Computed values

hexagonal Fe5V2 (P6/mmm) by r2SCAN meta-GGA → formation energy from the elements 0.09 eV atom⁻¹
cubic Ni7Y12 (Im-3) by r2SCAN meta-GGA → formation energy from the elements -0.22 eV atom⁻¹
TlBa2IO6 (Fm-3m) by r2SCAN meta-GGA → formation energy from the elements -1.66 eV atom⁻¹
Sc4Ni7Si6 (Im-3m) by r2SCAN meta-GGA → formation energy from the elements -0.77 eV atom⁻¹
trigonal Be3Na2KSb3 (P3m1) by HSEsol → formation energy from the elements -0.27 eV atom⁻¹
HgV2O6 (C2/m) by DFT (PBE) → formation energy from the elements -1.90 eV atom⁻¹
trigonal LuAgLi2Cl6 (P-31c) by r2SCAN meta-GGA → formation energy from the elements -1.97 eV atom⁻¹
orthorhombic Na2KP (Pmmn) by LAK → formation energy from the elements -0.42 eV atom⁻¹
orthorhombic ScOF (scandium oxyfluoride) (Pmmn) by rev-vdW-DF2 → formation energy from the elements -3.88 eV atom⁻¹
rhombohedral HfFe2N3 (R3m) by r2SCAN meta-GGA → formation energy from the elements -0.73 eV atom⁻¹
rhombohedral La2TeF4 (R-3m) by r2SCAN+U → formation energy from the elements -3.92 eV atom⁻¹
Rb2TeBr2Cl4 (I4/m) by HSEsol → formation energy from the elements -1.28 eV atom⁻¹
tetragonal Co2WTiSi2 (I-42d) by r2SCAN meta-GGA → formation energy from the elements -0.53 eV atom⁻¹
orthorhombic EuAg2SiSe4 (I222) by r2SCAN+rVV10 → formation energy from the elements -0.84 eV atom⁻¹
Nd3Cu3Bi4 (I-43d) by DFT (PBE) → formation energy from the elements -0.59 eV atom⁻¹
hexagonal AlAu2Na (P63/mmc) by r2SCAN meta-GGA → formation energy from the elements -0.34 eV atom⁻¹
triclinic Mn2Li11O7 (P1) by DFT (PBE) → formation energy from the elements -1.63 eV atom⁻¹
orthorhombic CuDyLa2S5 (Cmc21) by DFT (PBE) → formation energy from the elements -1.86 eV atom⁻¹
orthorhombic CrKBr3 (Pnma) by r2SCAN meta-GGA → formation energy from the elements -1.39 eV atom⁻¹
orthorhombic SnNi4As3 (Imm2) by r2SCAN meta-GGA → formation energy from the elements -0.28 eV atom⁻¹
Ta4Co5Si3 (Amm2) by r2SCAN meta-GGA → formation energy from the elements -0.50 eV atom⁻¹
monoclinic HfCoF6 (P21/c) by r2SCAN+U → formation energy from the elements -3.43 eV atom⁻¹
tetragonal CuBaSb2 (I4/mmm) by DFT (PBE) → formation energy from the elements -0.53 eV atom⁻¹
tetragonal MnCr (P4/mmm) by r2SCAN meta-GGA → formation energy from the elements 0.01 eV atom⁻¹